Computed values

With r2SCAN, we obtain for W at the Mo(110)/TiN(111) coincidence interface with N-terminated TiN (most stable site, one solute atom per 0.98 nm², matched at 14:13 surface cells, rotated by 0.8°, TiN strained by 0.2% and -2.7%) (remark: an idealized interface, with no sites tried inside the TiN) a nearest Mo neighbor distance of the W solute of 2.70 Å, a nearest N neighbor distance of the W solute of 3.62 Å, a q_Bader of the W solute of -0.17 e, a local magnetic moment of the W solute from Hirshfeld analysis of 0.00 μB and a Voronoi volume V_V of solute W of 15.9 Å³.

Calculations on tungsten at the coincidence-lattice interface of molybdenum (110) with the oxygen-terminated (0001) face of α-quartz SiO2 (most stable site, one solute atom per 1.19 nm², matched at 17:6 surface cells, rotated by 4.7°, SiO2 strained by -0.9% and -4.3%) with r2SCAN (remark: an idealized interface, with no sites tried inside the SiO2; the partner has distorted) yield a nearest Mo neighbor distance of the W solute of 2.72 Å, a q_Bader of the W solute of -0.12 e and a Voronoi volume V_V of solute W of 15.5 Å³.